In6ScY [P4/mmm] by DFT (LDA) → density of states N(E) averaged over approximately E_F ± 0.2 eV 0.449 states/eV per atom
Nb2TiN3 [Immm], -3% biaxial strain in the (100) plane by PET-OMat-S (machine-learned potential) → energy difference ΔE with respect to the unstrained lattice 30.05 meV atom⁻¹, average in-plane stress (tensile positive) -15.52 GPa